Simulation summary

Sr2AgZn (space group Fm-3m); DFT (r2SCAN); electrons per atom (filled shells, Ag 4d) 9.9; band centre from the Fermi level (filled shells, Ag 4d) -4.74 eV; electrons per atom (filled shells, Zn 3d) 10; band centre from the Fermi level (filled shells, Zn 3d) -7.27 eV
LaCrAs2 (space group R-3m); DFT (r2SCAN); electrons per atom (filled shells, La 5d) 2.1; electrons per atom (filled shells, La 4f) 0.2; band centre from the Fermi level (filled shells, La 4f) -1.90 eV; electrons per atom (filled shells, Cr 3d) 4.8; band centre from the Fermi level (filled shells, Cr 3d) -2.41 eV; electrons per atom (filled shells, As 4s) 1.5
Ca2Rh3Ir2B4 (space group Fmmm); DFT (r2SCAN); electrons per atom (filled shells, Rh 4d) 8.3; band centre from the Fermi level (filled shells, Rh 4d) -2.73 eV; electrons per atom (filled shells, Ir 5d) 7.9; band centre from the Fermi level (filled shells, Ir 5d) -3.81 eV; electrons per atom (filled shells, B 2p) 2.5; band centre from the Fermi level (filled shells, B 2p) -4.00 eV
KCrP2Se2S5 (space group C2); r2SCAN+rVV10; electrons per atom (filled shells, K 3p) 6.0; band centre from the valence band top (filled shells, K 3p) -13.32 eV; electrons per atom (filled shells, Cr 3d) 4.7; band centre from the valence band top (filled shells, Cr 3d) -1.82 eV; electrons per atom (filled shells, P 3p) 2.9; electrons per atom (filled shells, Se 4p) 4.5
quasi-skutterudite Ca3Rh4Sn13; DFT (r2SCAN); electrons per atom (filled shells, Rh 4d) 8.5; band centre from the Fermi level (filled shells, Rh 4d) -2.82 eV; electrons per atom (filled shells, Sn 5s) 1.5; band centre from the Fermi level (filled shells, Sn 5s) -7.22 eV; electrons per atom (filled shells, Sn 5p) 2.6; band centre from the Fermi level (filled shells, Sn 5p) -3.12 eV
SrLa5Au6 (space group Cmmm); DFT (r2SCAN); electrons per atom (filled shells, La 5d) 2.3; band centre from the Fermi level (filled shells, La 5d) -2.38 eV; electrons per atom (filled shells, La 4f) 0.2; band centre from the Fermi level (filled shells, La 4f) -2.12 eV; electrons per atom (filled shells, Au 5d) 9.6; band centre from the Fermi level (filled shells, Au 5d) -4.81 eV
Li3Mg4Cu (space group P4/mmm); DFT (r2SCAN); electrons per atom (filled shells, Cu 3d) 9.9; band centre from the Fermi level (filled shells, Cu 3d) -3.08 eV
BaNi2SbAs (space group I4mm); DFT (r2SCAN); electrons per atom (filled shells, Ba 5p) 6.0; band centre from the Fermi level (filled shells, Ba 5p) -13.89 eV; electrons per atom (filled shells, Ni 3d) 8.9; band centre from the Fermi level (filled shells, Ni 3d) -1.98 eV; electrons per atom (filled shells, Sb 5s) 1.7; band centre from the Fermi level (filled shells, Sb 5s) -9.91 eV
BaSrIrCu (space group R3m); r2SCAN+rVV10; electrons per atom (filled shells, Ba 5p) 6.0; band centre from the Fermi level (filled shells, Ba 5p) -13.69 eV; electrons per atom (filled shells, Ir 5d) 8.7; band centre from the Fermi level (filled shells, Ir 5d) -1.91 eV; electrons per atom (filled shells, Cu 3d) 9.7; band centre from the Fermi level (filled shells, Cu 3d) -2.98 eV
SrCuHg2F8 (space group P-1); r2SCAN+U; electrons per atom (filled shells, Cu 3d) 9.1; band centre from the valence band top (filled shells, Cu 3d) -2.52 eV; electrons per atom (filled shells, Hg 5d) 9.9; band centre from the valence band top (filled shells, Hg 5d) -3.53 eV; electrons per atom (filled shells, F 2p) 5.7; band centre from the valence band top (filled shells, F 2p) -2.21 eV
La4AsTe2S (space group P2/m); r2SCAN+rVV10; electrons per atom (filled shells, La 5d) 2.1; electrons per atom (filled shells, La 4f) 0.2; band centre from the Fermi level (filled shells, La 4f) -2.26 eV; electrons per atom (filled shells, As 4s) 1.4; band centre from the Fermi level (filled shells, As 4s) -10.65 eV; electrons per atom (filled shells, As 4p) 3.7
FeCu4 (space group R-3m); DFT (r2SCAN); electrons per atom (filled shells, Fe 3d) 6.7; band centre from the Fermi level (filled shells, Fe 3d) -2.82 eV; electrons per atom (filled shells, Cu 3d) 9.8; band centre from the Fermi level (filled shells, Cu 3d) -3.05 eV